V-Sn compound V2Sn (No. 139) by r2SCAN => crystal density 7.774 g/cc, mean nearest-neighbor separation 2.644 angstrom, unit cell dimension a 3.257 angstrom, length of lattice vector c 8.881 angstrom, average nearest-neighbor distance at the 14-coordinate Sn site 2.948 angstrom
Mn-Ru-Co-Al compound MnRuCoAl (No. 216) by PBEsol => crystal density 8.325 g/cc, mean nearest-neighbor separation 2.502 angstrom, unit cell dimension a 5.779 angstrom, average nearest-neighbor distance at the 8-coordinate Co site 2.502 angstrom
Mg7Se6Te (No. 160) by r2SCAN => crystal density 3.354 g/cc, mean nearest-neighbor separation 2.587 angstrom, unit cell dimension a 4.255 angstrom, length of lattice vector c 73.07 angstrom, average nearest-neighbor distance at the 4-coordinate Mg site 2.609 angstrom
Ti-Ni compound TiNi2 (No. 227), +0.8% uniaxial strain along [001] by r2SCAN => crystal density 7.457 g/cc, mean nearest-neighbor separation 2.480 angstrom, minimum first-shell distance around Ni 2.344 angstrom, longest Ni–neighbour distance in the first coordination sphere 2.356 angstrom, mean transverse normal strain -0.248 %
ordered NaBr0.5Cl0.5 (No. 129), 2 + 2 superlattice by r2SCAN => crystal density 2.791 g/cc, mean nearest-neighbor separation 2.802 angstrom, unit cell dimension a 4.087 angstrom, length of lattice vector c 11.49 angstrom, average distance between Br and its 6 nearest neighbours 2.915 angstrom, average distance between Cl and its 6 nearest neighbours 2.855 angstrom
selenium (No. 20) by r2SCAN+D3(BJ) => crystal density 4.466 g/cc, mean nearest-neighbor separation 2.265 angstrom, unit cell dimension a 5.481 angstrom, cell parameter along the b axis 8.532 angstrom, length of lattice vector c 5.024 angstrom, mean first-shell distance ⟨R⟩ for the Se site 2.265 angstrom [measured: Se (metallic, P3121): density 4.79 g/cm³ (298 K)]
lithium iridium telluride (LiIrTe2) (No. 166) by r2SCAN => crystal density 8.090 g/cc, mean nearest-neighbor separation 2.777 angstrom, unit cell dimension a 4.018 angstrom, length of lattice vector c 20.01 angstrom, average nearest-neighbor distance at the 6-coordinate Te site 2.868 angstrom
Fe6Co3SiGe2 (No. 12) by r2SCAN => crystal density 7.949 g/cc, mean nearest-neighbor separation 2.510 angstrom, unit cell dimension a 9.025 angstrom, cell parameter along the b axis 5.052 angstrom, length of lattice vector c 6.285 angstrom, β angle of the conventional unit cell 92.39 deg
Pd-Cu compound Pd3Cu (No. 47) by r2SCAN => crystal density 11.21 g/cc, mean nearest-neighbor separation 2.664 angstrom, unit cell dimension a 2.733 angstrom, cell parameter along the b axis 3.827 angstrom, length of lattice vector c 5.420 angstrom, average nearest-neighbor distance at the 12-coordinate Pd site 2.721 angstrom
Sc-Zr-Ni compound ScZrNi2 (No. 225) by r2SCAN => crystal density 6.588 g/cc, mean nearest-neighbor separation 2.748 angstrom, unit cell dimension a 6.347 angstrom, average nearest-neighbor distance at the 8-coordinate Ni site 2.748 angstrom
L12 niobium trialuminide by r2SCAN => crystal density 4.600 g/cc, mean nearest-neighbor separation 2.810 angstrom, unit cell dimension a 3.974 angstrom, average nearest-neighbor distance at the 12-coordinate Nb site 2.810 angstrom [measured: NbAl3 (DO22, I4/mmm): density 4.5 g/cm³ (approximate)]
Pt-Cd-Al compound Pt2CdAl (No. 123) by r2SCAN => crystal density 14.03 g/cc, mean nearest-neighbor separation 2.674 angstrom, unit cell dimension a 2.919 angstrom, length of lattice vector c 7.356 angstrom, average nearest-neighbor distance at the 12-coordinate Al site 2.701 angstrom
ilmenite-type magnesium metastannate by r2SCAN => crystal density 5.623 g/cc, mean nearest-neighbor separation 2.040 angstrom, unit cell dimension a 5.266 angstrom, length of lattice vector c 14.09 angstrom, average distance between Sn and its 6 nearest neighbours 2.085 angstrom [measured: a = 5.25, c = 14.09 Å (ilmenite, X-ray diffraction)]
Ca-La-Ti-Ir compound CaLaTi4Ir6 (No. 139) by r2SCAN => crystal density 12.51 g/cc, mean nearest-neighbor separation 2.684 angstrom, unit cell dimension a 4.336 angstrom, length of lattice vector c 21.52 angstrom, average distance between Ca and its 12 nearest neighbours 3.135 angstrom, average distance between La and its 12 nearest neighbours 3.135 angstrom
CdBe4S2Se3 (No. 44) by r2SCAN => crystal density 4.155 g/cc, mean nearest-neighbor separation 2.232 angstrom, unit cell dimension a 3.657 angstrom, cell parameter along the b axis 3.657 angstrom, length of lattice vector c 26.87 angstrom, average nearest-neighbor distance at the 4-coordinate Be site 2.197 angstrom
MnCo2 (Fd-3m) by r2SCAN => crystal density 7.810 g/cc, mean nearest-neighbor separation 2.486 angstrom, unit cell dimension a 6.649 angstrom, average nearest-neighbor distance at the 16-coordinate Mn site 2.787 angstrom
WVCSi (No. 25) by r2SCAN => crystal density 9.155 g/cc, mean nearest-neighbor separation 2.227 angstrom, unit cell dimension a 2.784 angstrom, cell parameter along the b axis 2.855 angstrom, length of lattice vector c 6.274 angstrom, average nearest-neighbor distance at the 2-coordinate V site 2.074 angstrom
vanadium chromium boride (V3CrB8) (No. 191) by r2SCAN => crystal density 5.190 g/cc, mean nearest-neighbor separation 1.908 angstrom, unit cell dimension a 5.953 angstrom, length of lattice vector c 3.037 angstrom, average distance between V and its 12 nearest neighbours 2.294 angstrom, average distance between Cr and its 12 nearest neighbours 2.290 angstrom
Mg2La4TlGaN2 (No. 139) by r2SCAN => crystal density 6.432 g/cc, mean nearest-neighbor separation 2.590 angstrom, unit cell dimension a 7.285 angstrom, length of lattice vector c 8.818 angstrom, average distance between Tl and its 12 nearest neighbours 3.474 angstrom, average distance between Ga and its 12 nearest neighbours 3.474 angstrom
barium calcium tantalum oxide (Ba2CaTa2O8) (No. 166) by r2SCAN => crystal density 6.155 g/cc, mean nearest-neighbor separation 1.990 angstrom, unit cell dimension a 6.023 angstrom, average distance between Ba and its 4 nearest neighbours 2.630 angstrom, average distance between Ca and its 4 nearest neighbours 2.580 angstrom
Li-Sr-Pb-Bi compound Li2SrPbBi2 (No. 164) by HSE06 => crystal density 7.190 g/cc, mean nearest-neighbor separation 3.064 angstrom, unit cell dimension a 4.945 angstrom, length of lattice vector c 7.924 angstrom, average nearest-neighbor distance at the 10-coordinate Bi site 3.287 angstrom
carbon dioxide (No. 167) by r2SCAN+D3(BJ) => crystal density 1.750 g/cc, mean nearest-neighbor separation 1.160 angstrom, minimum first-shell distance around O 1.160 angstrom, longest O–neighbour distance in the first coordination sphere 1.160 angstrom [measured: CO2 (solid, Pa-3): density 1564 kg/m³ (194.75 K, solid at sublimation point)]
AlIn3AsSb3 (No. 8) by r2SCAN => crystal density 5.292 g/cc, mean nearest-neighbor separation 2.629 angstrom, unit cell dimension a 8.961 angstrom, cell parameter along the b axis 8.982 angstrom, length of lattice vector c 7.737 angstrom, β angle of the conventional unit cell 125.1 deg
La2Al2SeS3 (No. 8) by HSE06 => crystal density 4.597 g/cc, mean nearest-neighbor separation 2.533 angstrom, unit cell dimension a 8.361 angstrom, cell parameter along the b axis 8.113 angstrom, length of lattice vector c 5.878 angstrom, β angle of the conventional unit cell 113.3 deg
Mg4Zn2In (R-3m) by r2SCAN => crystal density 3.925 g/cc, mean nearest-neighbor separation 2.784 angstrom, unit cell dimension a 4.688 angstrom, length of lattice vector c 22.85 angstrom, average nearest-neighbor distance at the 11-coordinate Zn site 2.990 angstrom
GaPSiTe (P3m1) by r2SCAN+D3(BJ) => crystal density 4.297 g/cc, mean nearest-neighbor separation 2.416 angstrom, unit cell dimension a 3.767 angstrom, length of lattice vector c 8.062 angstrom, average nearest-neighbor distance at the 3-coordinate Te site 2.577 angstrom
Co-Ni-Ru compound Co2NiRu5 (No. 139) by r2SCAN => crystal density 11.30 g/cc, mean nearest-neighbor separation 2.557 angstrom, unit cell dimension a 3.714 angstrom, length of lattice vector c 14.52 angstrom, average distance between Ni and its 12 nearest neighbours 2.631 angstrom, average distance between Ru and its 12 nearest neighbours 2.612 angstrom
AgZr6Al (P4/mmm) by PBEsol => crystal density 6.953 g/cc, mean nearest-neighbor separation 3.050 angstrom, unit cell dimension a 4.335 angstrom, length of lattice vector c 8.669 angstrom, average nearest-neighbor distance at the 12-coordinate Ag site 3.079 angstrom
VSe2 (R-3m) by rVV10 => crystal density 5.466 g/cc, mean nearest-neighbor separation 2.518 angstrom, unit cell dimension a 3.399 angstrom, length of lattice vector c 19.03 angstrom, average nearest-neighbor distance at the 6-coordinate V site 2.518 angstrom
Ti4GePN2 (No. 187) by r2SCAN => crystal density 5.377 g/cc, mean nearest-neighbor separation 2.230 angstrom, unit cell dimension a 3.095 angstrom, length of lattice vector c 12.03 angstrom, average nearest-neighbor distance at the 3-coordinate Ti site 2.113 angstrom
kesterite-type copper zinc silicon sulfide by r2SCAN => crystal density 4.041 g/cc, mean nearest-neighbor separation 2.209 angstrom, unit cell dimension a 5.262 angstrom, length of lattice vector c 10.35 angstrom, average nearest-neighbor distance at the 4-coordinate Si site 2.151 angstrom [measured: Cu2ZnSiS4 (orthorhombic wurtz-stannite, Pmn21): density 3.97 g/cm³ (calculated from X-ray cell)]
La-Ag-Ni-Zn compound LaAgNiZn (No. 160) by r2SCAN => crystal density 7.589 g/cc, mean nearest-neighbor separation 2.683 angstrom, unit cell dimension a 4.350 angstrom, length of lattice vector c 14.86 angstrom, average nearest-neighbor distance at the 10-coordinate Ag site 2.878 angstrom